| formula | symmetry | system | method | remark | result |
|---|---|---|---|---|---|
| H/Si(001)-(2×1), H-covered everywhere but the reaction site | - | reaction SnCl4(g) → SnCl3* + Cl* (dissociative adsorption; SnCl3 goes to the Ge atom and Cl to the Si atom) at neighbouring atoms of two dimers in one row (bare Si and bare Ge), 2.36 nm² slab cell | rev-vdW-DF2//r2SCAN+rVV10 | not checked against measurements | E_ads before reaction (negative = bound) -0.65 eV; E(product) − E(separated reactants) -3.26 eV |
| aluminium | Fm-3m | freestanding 1.03-nm-diameter nanowire oriented along the [100] direction, 21 atoms per unit cell, T = 300 K, transport along the wire axis | RPBE on rescaled r2SCAN geometries | not checked against measurements | ballistic conductance at -0.2 eV relative to the Fermi level 17.5 G₀; ballistic conductance at -0.1 eV relative to the Fermi level 17.0 G₀; ballistic conductance at +0.1 eV relative to the Fermi level 14.9 G₀; ballistic conductance at +0.2 eV relative to the Fermi level 14.5 G₀ |
| clean tungsten (110) surface | - | reaction Mo(CO)6 → Mo(CO)5* + CO* at a full inhibitor layer of butyl(dimethylamino)dimethylsilane (bound by SiMe2(nBu)(NMe2) → SiC8H20N* + ½ H2; 2.0 per nm²), less one molecule per cell,, in-plane cell area 1.48 nm², pressure of the gas 10 Pa | transition-state theory on r2SCAN+rVV10 | not checked against measurements; from a constrained structure, not a true saddle; with estimated vibrations | log10 of the backward rate constant (s⁻¹) at 250 °C 11.9; log10 of the reactive sticking coefficient at 250 °C 0.0 |
| product complex for the gas-phase ligand-exchange reaction Rh(CH₂CHCH₂)₃ + SiCl₄ → Rh(CH₂CHCH₂)₂Cl + SiCl₃CH₂CHCH₂ | - | spin singlet | ωB97X-D3(BJ) | - | Si–C distance (bond formed in the reaction) 1.85 Å; Si-C Mayer bond order (bond formed by the reaction) 1.11 |